DFT results

At the HISS level, interstitial O in amorphous InGaZnO4 of low density (4.75 g/cm³) (at a site where it rests at charge 0 as a peroxide ion, with O bonded to Ga at 1.91 Å, In at 2.21 Å, and O bonded to Zn at 2.06 Å, In at 2.22 Å, Fermi level at the conduction band minimum, against ½O2) (remark: a learned potential made the glass; not checked against measurements, and a related check on crystals missed; one site in one model) shows an energy of formation for charge state 0 of 0.74 eV and an energy of formation for charge state -2 of -2.13 eV. According to r2SCAN on r2SCAN+rVV10 geometries, an F atom (in CF2; bonded to C; one of 2 alike) of reacted CF2 (turned into CHF2O (with OH from the slab, on Si)) on α-cristobalite SiO2(101) surface with 4.9 single silanol groups per nm² (areal coverage of 0.61 per square nanometer) (remark: other products may be lower) has a Bader effective charge of fluorine in the ground state of -0.67 e, an atoms-in-molecules (AIM) charge on F with the core vacancy present and its charge counted of 0.06 e, an increase in the adsorbate's Bader electron population with the core hole (an overestimate of the charge transfer) of 0.27 and a peak-to-peak variation of the initial-state fluorine 1s shift among like atoms of 0.06 eV. At the RPBE ΔSCF on r2SCAN+rVV10 geometries level, a Si atom (bonded to N and 3 C) of intact adsorbed SiMe3(NMe2) on Ru(0001), with a quarter layer of O in hcp hollows (2×2) (coverage 0.99 per nm²) (remark: not checked against measurements; the hole is probably overscreened in this small cell) shows a core-level Si 2p3/2 binding-energy shift (relative to Si bonded to N and 3 C in gaseous SiMe3(NMe2), after adding the adsorbate-free surface's work function) of -0.09 eV.